Relaxed structures from a DFT study of these cases:
- an N dangling bond (backed by three Ga) with S in place of the N near the interface of Al2O3 on GaN(0001)
- an N dangling bond (backed by three Ga) near the interface of Al2O3 on GaN(0001)

They can include metastable forms and reference structures, such as a clean host or a free molecule. Learned potentials proposed many of the starting structures, and made any amorphous part.

A periodic cell (Al52Ga75H3N74O79S), relaxed in HSE06:
284
Lattice="11.4785 0 0 -0.4415 11.47 0 -0.3313 -0.3754 23.6772" pbc="T T T"
N 7.872 5.486 0.043
N 0.815 10.089 0.041
N 8.783 2.494 0.12
N 2.523 4.018 0.085
N 10.97 4.807 0.125
N 6.987 8.51 0.147
N 0.33 1.698 0.203
N 4.744 6.287 0.175
N 3.882 9.346 0.186
N 1.678 7.066 0.258
N 10.054 7.835 0.283
N 9.21 10.879 0.286
Ga 5.068 1.584 0.684
Ga 2.136 2.214 0.709
Ga 7.362 3.739 0.675
Ga 2.554 10.636 0.748
Ga 10.5 3.045 0.78
Ga 4.3 4.506 0.759
Ga 1.228 5.257 0.809
Ga 9.581 6.011 0.797
Ga 6.566 6.724 0.771
Ga 3.463 7.571 0.826
Ga 0.344 8.364 0.834
Ga 5.654 9.71 0.831
Ga 11.005 11.337 0.804
Ga 8.439 0.771 0.874
Ga 8.697 9.081 0.88
N 5.181 1.459 2.658
N 2.115 2.214 2.68
N 10.512 2.985 2.731
N 7.402 3.732 2.679
N 4.309 4.502 2.72
N 6.535 6.788 2.734
N 2.55 10.631 2.713
N 10.968 11.383 2.747
N 8.312 0.701 2.783
N 1.233 5.273 2.751
N 9.618 6.022 2.752
N 3.439 7.569 2.763
N 0.359 8.339 2.771
N 8.731 9.096 2.805
N 5.654 9.849 2.754
Ga 6.516 0.192 3.332
Ga 3.432 0.944 3.348
Ga 5.646 3.23 3.337
Ga 0.359 1.706 3.368
Ga 8.737 2.5 3.381
Ga 2.552 3.986 3.369
Ga 10.948 4.762 3.394
Ga 7.848 5.503 3.362
Ga 4.767 6.282 3.365
Ga 1.676 7.052 3.401
Ga 10.065 7.807 3.391
Ga 6.969 8.567 3.407
Ga 3.871 9.363 3.377
Ga 0.805 10.117 3.407
Ga 9.196 10.882 3.405
N 6.524 0.186 5.292
N 3.429 0.941 5.304
N 0.354 1.698 5.323
N 8.747 2.476 5.331
N 5.649 3.23 5.295
N 2.545 3.988 5.325
N 10.949 4.755 5.346
N 7.855 5.521 5.313
N 4.765 6.295 5.316
N 1.67 7.047 5.347
N 10.069 7.811 5.341
N 6.974 8.591 5.347
N 3.873 9.361 5.325
N 0.792 10.11 5.35
N 9.193 10.883 5.348
Ga 5.196 1.45 5.942
Ga 4.32 4.504 5.93
Ga -0.08 -0.08 5.997
Ga 8.292 0.684 5.955
Ga 2.111 2.206 5.979
Ga 10.516 2.968 5.984
Ga 7.412 3.743 5.954
Ga 1.231 5.265 5.993
Ga 9.616 6.028 5.969
Ga 6.537 6.798 5.952
Ga 3.438 7.572 5.956
Ga 0.35 8.325 5.991
Ga 8.753 9.094 5.976
Ga 5.643 9.877 5.952
Ga 2.551 10.634 5.977
N 8.299 0.672 7.908
N 5.182 1.453 7.89
N 2.103 2.204 7.937
N 10.526 2.955 7.942
N 7.419 3.744 7.901
N 4.319 4.514 7.872
N 9.613 6.024 7.918
N 6.547 6.817 7.895
N 3.433 7.577 7.903
N 0.353 8.316 7.943
N 8.771 9.094 7.924
N 5.639 9.886 7.899
N 2.539 10.632 7.924
N -0.067 -0.092 7.95
N 1.223 5.263 7.962
Ga 8.742 2.456 8.536
Ga 5.64 3.237 8.502
Ga 2.577 3.982 8.545
Ga 4.775 6.303 8.489
Ga 6.983 8.62 8.512
Ga 3.871 9.368 8.537
Ga 6.519 0.205 8.551
Ga 3.43 0.935 8.582
Ga 0.356 1.673 8.631
Ga 10.91 4.752 8.58
Ga 7.849 5.531 8.558
Ga 1.683 7.059 8.577
Ga 10.072 7.791 8.585
Ga 0.797 10.087 8.614
Ga 9.2 10.883 8.575
N 5.637 3.258 10.426
N 4.789 6.322 10.411
N 6.995 8.672 10.443
N 6.495 0.252 10.497
N 3.404 0.931 10.536
N 8.745 2.461 10.471
N 2.605 3.98 10.505
N 7.819 5.536 10.518
N 10.076 7.757 10.537
N 3.859 9.38 10.477
N 9.224 10.89 10.521
N 0.351 1.64 10.626
N 10.88 4.748 10.552
N 1.704 7.033 10.559
N 0.81 10.022 10.577
Ga 7.396 3.722 11.049
Ga 1.228 5.22 11.003
Ga 10.479 2.933 11.14
Ga 4.383 4.559 11.069
Ga 6.519 6.875 11.066
Ga 3.497 7.591 11.08
Ga 8.78 9.113 11.088
Ga 5.638 9.926 11.059
Ga 8.287 0.678 11.164
Ga 5.155 1.524 11.161
Ga 2.129 2.219 11.206
Ga 2.546 10.618 11.206
Ga 9.539 6.025 11.271
Ga 0.345 8.24 11.252
Ga -0.504 11.274 11.293
H 8.329 0.645 12.703
O 1.097 5.034 12.833
O 6.596 7.397 12.827
O 4.811 1.93 12.933
O 7.317 3.371 12.87
O 4.766 4.774 12.916
O 3.893 7.511 12.879
O 9.086 8.967 12.916
O 5.337 9.999 12.873
O 1.841 2.465 13.045
O 10.395 3.006 13.075
O 9.039 6.139 13.129
O -0.239 10.713 13.088
O 2.563 10.843 13.091
O 0.232 7.856 13.161
Al 5.602 3.301 13.741
Al 8.153 7.679 13.66
Al 0.507 3.595 13.786
Al 5.305 8.386 13.801
Al 8.723 2.9 13.88
Al 4.036 6.076 13.909
Al 0.838 6.38 13.937
Al 4.172 10.895 13.935
Al 10.578 9.21 14.064
Al 1.134 11.145 14.304
Al 2.831 2.404 14.537
O 8.653 1.331 14.749
O 2.434 6.202 14.75
O -0.29 5.233 14.819
O 6.975 8.624 14.845
Al 9.338 5.739 14.909
O 5.531 0.472 15.011
O 4.12 3.585 14.995
O 5.092 6.866 15.047
O 4.259 9.423 14.968
O 9.643 7.625 15.098
O 0.416 0.789 15.17
O 3.038 0.751 15.222
O 6.653 2.974 15.223
O 8.971 4.022 15.171
O 0.712 9.633 15.228
O 9.449 10.249 15.209
Al 10.144 0.504 15.365
O 1.347 3.15 15.357
Al 7.023 1.17 15.59
O 7.528 5.943 15.654
Al 7.972 9.637 15.933
Al 6.507 7.325 16.113
Al 7.465 4.222 16.283
Al 4.502 0.839 16.498
Al 2.422 6.488 16.5
O 7.26 11.089 16.547
Al 0.619 1.976 16.633
Al -0.16 5.061 16.622
Al 4.35 3.959 16.721
Al 4.071 9.156 16.656
O 10.326 1.443 16.836
O 2.584 8.216 16.831
O 9.731 5.82 16.948
O 0.749 6.49 16.884
Al 0.979 9.1 16.88
Al 9.618 7.603 17.019
O 7.971 8.273 17.075
O 6.151 1.423 17.206
O 3.82 2.367 17.28
O 5.329 8.052 17.336
O 5.924 4.516 17.365
O 3.232 5.211 17.402
O 10.771 8.895 17.422
O -0.014 3.555 17.505
O 3.978 10.75 17.457
O 8.509 3.818 17.763
Al 9.557 2.456 18.023
Al 7.148 0.346 18.074
O 1.501 1.403 18.114
O 1.553 9.861 18.464
O 8.491 1.181 18.749
Al 9.064 5.353 18.692
Al 3.296 2.33 18.964
O 9.694 7.207 18.986
Al 5.063 7.674 19.048
Al 10.286 9.321 19.096
Al 1.533 -0.014 19.199
Al 5.891 4.641 19.191
O 2.13 3.681 19.348
O 8.69 10.12 19.322
O 5.913 10.768 19.252
O -0.63 11.032 19.302
Al 0.306 3.468 19.38
O 10.71 4.959 19.446
Al 2.93 5.319 19.369
O 4.643 6.011 19.406
O 1.674 6.641 19.448
O 3.737 8.801 19.402
Al 4.08 10.646 19.354
O 10.554 2.2 19.5
O 3.386 0.617 19.588
Al 1.937 8.444 19.641
Al 9.855 0.501 19.674
O 4.793 3.291 19.673
O 7.537 5.187 19.701
Al -0.196 6.667 19.8
Al 7.134 9.652 19.845
O 6.491 8.069 19.923
O 0.112 8.5 20.053
O 1.57 -0.277 21.133
O 6.768 2.224 21.333
O 0.542 3.625 21.312
O 3.046 5.141 21.305
O 3.908 10.603 21.278
O 9.313 0.626 21.41
O 5.798 4.81 21.535
O 10.8 6.328 21.548
O 2.026 8.635 21.465
O 3.409 2.291 21.56
Al 5.236 2.982 21.555
O 8.994 3.869 21.588
Al 7.608 5.107 21.64
O 7.337 9.667 21.6
Al 3.151 0.463 21.666
O 8.039 6.891 21.718
O 4.831 7.655 21.746
O 10.062 9.264 21.744
Al 0.482 9.594 21.764
Al 8.369 2.152 21.906
Al 2.238 3.649 21.868
Al 10.626 4.536 21.916
Al 6.648 8.035 21.873
Al 4.47 5.914 21.988
Al 3.651 9.002 22.004
Al 9.637 7.526 22.131
Al 8.787 10.472 22.142
H -0.022 1.304 22.862
H 1.344 6.719 22.918
S 6.24 -0.191 23.448
N 3.052 0.531 23.655
N 5.248 2.923 23.659
